DFT results

Sc2AgAuAl2 (space group P3)
functional: HISS
remark: doubtful
mixing enthalpy with respect to P6̄2c ScAuAl and P6̄2c ScAgAl: -5.170 meV per atom